ωB97M-V//ωB97X-D3(BJ) gives the gas-phase dissociation Te(iPr)2⁺ → Te(iPr)⁺ + iPr (remark: not checked against measurements) a ΔE_diss(0 K) of 2.69 eV. DFT-LDA gives 2L HfSe2 (antiparallel, AbC CbA) (at 2 GPa vertical pressure, sites listed from the bottom up, capitals for anions) (remark: not checked against measurements) an enthalpy difference ΔH with respect to the AbC AcB stacking order of 129.58 meV per unit cell and an interlayer distance between facing atomic planes of 3.262 angstrom. optB88-vdW//r²SCAN+rVV10 gives the reaction [CH3S]* + HfCl4 → Cl* + [CH3S]HfCl3 at a full inhibitor layer of methanethiol (bound by MeSH → CH3S* + ½ H2; 8.1 per nm²), less one molecule per cell, on clean (110) surface of tungsten (surface cell area 1.48 nm²) (remark: not checked against measurements; a lower path may exist; the reference layer relaxed to a lower form) a ΔETS (vs. separated reactants) of 0.82 eV and an Ea from the adsorbed state of 1.35 eV. PBE0-D3(BJ)/SMD//B3LYP-D4 with no outer waters predicts that the aqueous equilibrium [Au(H2O)2]⁺ + I⁻ ⇌ [AuI(H2O)] + H2O (remark: the same calculation in ωB97M-V/SMD missed its lab check; the method's mean absolute error on like measurements is 8.8 log units) has a common logarithm of the equilibrium binding constant at 25 °C of 20.7.